[r2SCAN-D4//ωB97X-D3(BJ)] dissociation of an isolated NiF2 molecule into NiF and F⁻ upon capture of a free electron (remark: not checked against measurements; an electronic state is unsure): thermochemical threshold energy at 0 K = 2.08 eV
[r2SCAN+rVV10] cation-codoped polar orthorhombic Hf0.5Zr0.5O2 containing La (12.5% of cation sites) and Ta (12.5% of cation sites), stress-free, one quasi-random Hf12Zr12La4Ta4O64 cell, lowest unconstrained path found for polarization reversal in 32 formula units (remark: not checked against measurements; the polar phase is strongly distorted): switching barrier = 0.4 meV per formula unit
[DFT (r2SCAN)] amorphous oxide with a metal composition of In:Ga:Zn = 1:2:1, Ga atom (bonded to 4 O; to 5 O without the defect; 2.31 Å from the defect) at an O vacancy holding one H (charge -1; as H on metal; the missing O was bonded to 3 Ga; nearest metals Ga at 1.4 Å, Zn at 2.0 Å, Ga at 2.3 Å, Zn at 3.0 Å and Ga at 3.2 Å) (remark: such values missed their lab check; a learned potential made the glass; metals trap two of the electrons, and in HSE06 such forms are almost never as stable as charge +1): quadrupole coupling C_Q of ⁷¹Ga = -27.7 MHz, field-gradient asymmetry η = 0.29
[HSE06 ΔSCF on r2SCAN+rVV10 geometries] α-cristobalite SiO2(101) with 4.9 single silanols per nm², C atom (in C10H23MoN3; bonded to 2 H and N) of the adsorbed product of the step O-Mo(NtBu)2(NMe2)* + O → O-Mo(NtBu)2(NMeCH2)* + OH (earlier: Mo(NtBu)2(NMe2)2 binds at O-H and loses NMe2 as HNMe2), coverage 0.61 per nm² (remark: not checked against measurements; the product may have lower forms; less sure, as electrons probably drifted into a level that the hole pulls down): core-level C 1s binding-energy shift (relative to C bonded to 3 H and N in gaseous Mo(NtBu)2(NMe2)2) = 0.01 eV
[ωB97M-V/C-PCM//B3LYP-D4] splitting of the germanium model compound Ge(GeH3)(OH)2-GeH3 at the Ge-Ge bond by the HF2⁻ anion in water, 3 further explicit waters, etchant at 1 mol/L, associative path (remark: this method missed its lab check; a lower path may exist; ωB97M-V's barriers for Ge and SiGe are far above those from measured etch rates): Gibbs energy barrier at 25 °C (largest rise from the reactants or any minimum reached first) = 128.5 kJ/mol, log10 of the Eyring rate per bond in s⁻¹ (25 °C, 1 mol/L of etchant) = -9.7
[CCSD(T)//PBE0-D3(BJ)] the gas-phase reaction RuCpMe(CO)2 → RuCp(CO)2 + Me (remark: not checked against measurements): bond dissociation enthalpy at 298 K = 239.6 kJ/mol
[DFT (LDA)] wurtzite ZnO doped with 8.33% Be on the cation sites, (0001) film at -3% biaxial strain, one quasi-random Zn44Be4O48 cell, single domain (remark: not checked against measurements): piezoelectric constant e33 = 0.96 C/m², piezoelectric constant e31 = -0.88 C/m², piezoelectric constant e15 = -0.65 C/m², piezoelectric constant e31,f of a clamped film = -1.30 C/m²
[PBEsol (partly with r2SCAN force constants) + T-matrix and Boltzmann transport] alpha-Al2O3 (R-3c, #167), Y_Al, neutral, 1e20 defects/cm³ (remark: the same calculation in r2SCAN missed its lab check): mean phonon-defect scattering rate from the force-constant change alone (2 THz) = 0.65 ns⁻¹, mean phonon-defect scattering rate from the force-constant change alone (3 THz) = 4.1 ns⁻¹, mean phonon-defect scattering rate from the force-constant change alone (4 THz) = 20 ns⁻¹, mean phonon-defect scattering rate from the force-constant change alone (6 THz) = 150 ns⁻¹, mean phonon-defect scattering rate from the force-constant change alone (8 THz) = 120 ns⁻¹, mean phonon-defect scattering rate from the force-constant change alone (12 THz) = 140 ns⁻¹
[DFT (r2SCAN)] tetragonal (P42/nmc) HfO2 with Sc on 12.5% of the cation sites and compensating vacancies on 3.12% of the O sites, clamped to the polar phase's (111) plane at +2% biaxial strain, in its own lowest orientation, one quasi-random Hf28Sc4O62 cell (remark: not checked against measurements; the tetragonal cell is distorted, and is tetragonal only on average): mean optical permittivity = 4.62
[LAK ΔSCF on r2SCAN geometries] TiN(001)/amorphous HfO2/TiN(001), N atom (bonded to 1 Al at 2.06 Å and 4 Ti at 2.08 to 2.16 Å; bonded to the added Al; in the electrode's outer plane) at Al on Ti's site (0.3 Å outside the electrode's outer plane) in a stack (remark: atoms' shifts narrowly missed their lab check; one small model of the interface; the stack has a lower, rebuilt form): core-level N 1s binding-energy shift (relative to the same atom without the defect) = -0.21 eV
[DFT-PBEsol] wurtzite AlN with Sc on 29.2% of the cation sites, stress-free, one quasi-random Al34Sc14N48 cell, uniform polarization reversal through the layered hexagonal structure: spontaneous polarization (half the charge switched along c) = 112.9 μC/cm²
[DFT (r2SCAN)] amorphous In-Ga-Zn oxide (In:Ga:Zn = 1:3:2), O atom (bonded to 3 Ga and 1 Zn at 1.85 to 2.12 Å), defect-free, quenched sample 3 (remark: such values missed their lab check; a learned potential made the glass): quadrupole coupling C_Q of ¹⁷O = 2.69 MHz, field-gradient asymmetry η = 0.68
[r2SCAN ΔSCF on HSE06 geometries] SiO2 on 4H-SiC(11-20), Si atom (bonded to 4 O at 1.61 to 1.63 Å; 4.8 Å into the amorphous SiO2 from the interface) in a stack (remark: atoms' shifts narrowly missed their lab check; one small model of the interface; the frozen core made Si's shifts 12% too large in test molecules; includes this model's interface dipole): core-level Si 2p binding-energy shift (relative to the mean line inside the 4H-SiC) = 2.49 eV
[HSE06 ΔSCF on r2SCAN+rVV10 geometries] gaseous bis(ethylcyclopentadienyl)ruthenium (Ru(EtCp)2), C atom (bonded to 3 H and C; one of 2 alike), isolated molecule (remark: its lab check passed, but lacked some of these elements): core-level C 1s binding energy (from the vacuum level, calibrated to one measured line) = 290.28 eV, core-level C 1s binding-energy shift (relative to C bonded to 4 H in gaseous CH4) = -0.57 eV
[DFT (r2SCAN)] Ti5CuSb3 (P6_3/mcm, #193), r2SCAN structure: product ρλ of resistivity and mean free path (constant mean free path, along a) = 33.4 ×10⁻¹⁶ Ω m², product ρλ of resistivity and mean free path (constant mean free path, along c) = 13.8 ×10⁻¹⁶ Ω m², product ρλ of resistivity and mean free path (constant mean free path, from the conductivity's mean over directions) = 22.7 ×10⁻¹⁶ Ω m²
[RPBE//rev-vdW-DF2] reaction Al(C2H5)(Cp)* → Al(Cp)* + C2H5* on Al-terminated Al3Ta(110) (remark: no saddle was found on the path): energy of the proposed path's top above the adsorbed reactant = 0.10 eV
[scalar-relativistic r2SCAN] pair of neutral Ca and In atoms in vacuum, lowest electronic state found, spin-unrestricted: expectation value of S² (1.2 Å apart) = 3.77, expectation value of S² (1.3 Å apart) = 0.76, expectation value of S² (1.4 Å apart) = 0.76, expectation value of S² (1.5 Å apart) = 3.75, expectation value of S² (1.6 Å apart) = 3.75, expectation value of S² (1.8 Å apart) = 3.75
[DD-PBE0 on r2SCAN geometries] an extra Cu atom in amorphous HfO2, Fermi level at mid-gap (remark: not checked against measurements; a learned potential made the glass): most stable charge state = 1 e
[LAK on r2SCAN geometries] amorphous InGaZnO4, Ga atom (neighbours O at 1.85, 1.86 and 1.87 Å; nearest metal Zn at 2.87 Å; 3.91 Å from the defect) with the most spin in its sphere at an O vacancy (charge +1; the missing O was bonded to 2 Ga and 1 Zn; nearest metals Ga at 2.3 Å, Zn at 2.7 Å, Ga at 3.2 Å, Ga at 3.3 Å and Zn at 3.5 Å) (remark: not checked against measurements; a learned potential made the glass; the isotropic part lacks core polarization; this form is never the stable one in HSE06): isotropic ⁶⁹Ga hyperfine coupling = 1339 MHz, principal ⁶⁹Ga hyperfine value (smallest in size) = 1272 MHz, principal ⁶⁹Ga hyperfine value (middle in size) = 1273 MHz, principal ⁶⁹Ga hyperfine value (largest in size) = 1472 MHz
[PBE0-D3(BJ)//ωB97X-D3(BJ)] gas-phase EI fragmentation pathway HfH2Cl + e⁻ → HfHCl + H⁺ + 2e⁻ (remark: not checked against measurements): thermochemical threshold energy at 0 K = 16.74 eV
[scalar-relativistic r2SCAN] pair of neutral Sr and Lu atoms in vacuum, lowest electronic state found, the interaction energy over the bare nuclei's repulsion (remark: not checked against measurements): screening function (0.8 Å apart) = 0.0115, screening function (0.9 Å apart) = 0.00802, screening function (1 Å apart) = 0.00565, screening function (1.1 Å apart) = 0.00403, screening function (1.2 Å apart) = 0.00290, screening function (1.3 Å apart) = 0.00211
[PBEsol ΔSCF on r2SCAN+rVV10 geometries] pristine C54 TiSi2(001), surface Si atom (bonded to 4 Ti and Si, and to Ru of the adsorbate; 0.1 Å above the adsorbate-free surface's top heavy atom) beside intact adsorbed RuCp2, coverage 0.64 per nm² (remark: its lab check passed, but had no case like this; the thin slab distorts; the surface is metastable, as it has a lower form; partly dissociated, with a bond stretched by over 18%): core-level Si 2p3/2 binding energy (from the Fermi level, calibrated to one measured line) = 99.37 eV, core-level Si 2p3/2 binding-energy shift (relative to the substrate's own line) = 0.22 eV
[a collision-limit estimate on ωB97M(2)//PBE0-D3(BJ)] gas-phase reaction CrO2 → CrO + O (remark: not checked against measurements): log10 of an upper bound on the high-pressure rate constant in s⁻¹ (200 °C) = -45.2, log10 of an upper bound on the high-pressure rate constant in s⁻¹ (300 °C) = -34.4, log10 of an upper bound on the high-pressure rate constant in s⁻¹ (400 °C) = -26.8
[RPA@PBEsol//r2SCAN+rVV10] acetylacetone (enol) adsorbed on amorphous Si3N4 with 4.3 NH2 and 4.3 NH per nm², coverage 0.86 per nm², intact (remark: not checked against measurements; one small patch, and a learned potential made the glass; the surface is metastable, as it has a lower form): adsorption energy (negative if bound) = -0.52 eV
[scalar-relativistic PBE0] pair of neutral Fe and Cs atoms in vacuum, lowest electronic state found, relative to the separate atoms (remark: not checked against measurements): interaction energy (1.3 Å apart) = 42.00 eV, interaction energy (1.4 Å apart) = 27.33 eV, interaction energy (1.5 Å apart) = 17.86 eV, interaction energy (1.6 Å apart) = 11.74 eV, interaction energy (1.8 Å apart) = 5.291 eV, interaction energy (2 Å apart) = 2.274 eV
[RPBE//rev-vdW-DF2] AlH(CH3)2F + RuF4 → Ru(CH3)F4 + AlH(CH3)F reaction with all species adsorbed on Al-terminated RuAl(100) (remark: this method puts whole depositions too far uphill): reaction energy (each species adsorbed separately) = 0.08 eV
[r2SCAN-D4/SMD//B3LYP-D4] cleavage of the Mo–O bond by HCl in water for the MoO2(OH)-OMoO2OH cluster model of MoO3, 3 further explicit waters, etchant at 1 mol/L, its parts already together, an alternative to the lowest path found, direct path with no adduct (remark: this method missed its lab check; the metal has fewer neighbors than in many solids, so may react far more easily than its film; the metal may hold too few waters; ωB97M-V's barriers on metals are below measured ones; forms with a further bridge, which can be much lower, were left out): Gibbs energy barrier at 25 °C (largest rise from the reactants or any minimum reached first) = 82.5 kJ/mol
[transition-state theory on PBE0-D3(BJ)] gas-phase reaction Rh(allyl)(chd) + H2 → RhH(chd) + propene, chd: 1,3-cyclohexadiene (remark: not checked against measurements; a lower saddle may have been missed; oxidative addition wasn't searched): log10 of the rate per molecule in s⁻¹ under 100 Pa of the co-reactant (200 °C) = -12.8, log10 of the rate per molecule in s⁻¹ under 100 Pa of the co-reactant (300 °C) = -9.9, log10 of the rate per molecule in s⁻¹ under 100 Pa of the co-reactant (400 °C) = -7.8
[ωB97M-V//r2SCAN+rVV10] SiH3(NMe2) adsorbed on Si0.5Ge0.5(100)-(2×1), with one Cl on each dimer atom, coverage 0.82 per nm², intact (remark: not checked against measurements; one random arrangement of the alloy): adsorption energy (negative if bound) = -0.34 eV
[r2SCAN+rVV10] EtNH2 adsorbed on bare Ge(100), with buckled dimers (p(2×2)), coverage 0.78 per nm², intact: deformation energy of the surface = 0.11 eV, deformation energy of the adsorbate = 0.03 eV, interaction energy of the deformed adsorbate and surface = -1.72 eV, nonlocal dispersion term of the adsorption energy = -0.25 eV
[r2SCAN+rVV10] HF-adsorbed hydroxylated hexagonal La2O3(0001) (0.8 HF nm⁻², rearranged OH termination), 1.20 nm² cell (remark: a rebuilt layer, which a real surface needn't reach): shift of the vacuum level from the unmodified surface (against the potential deep in the slab) = 0.09 eV
[harmonic transition-state theory on RPBE//rev-vdW-DF2] the reaction AlFI* → AlI* + F* on Al/Ir-terminated IrAl(110): log10 of the forward rate constant in s⁻¹ (200 °C) = 1.5, log10 of the forward rate constant in s⁻¹ (300 °C) = 3.4, log10 of the forward rate constant in s⁻¹ (400 °C) = 4.7, log10 of the backward rate constant in s⁻¹ (300 °C, per site at unit coverages) = 9.2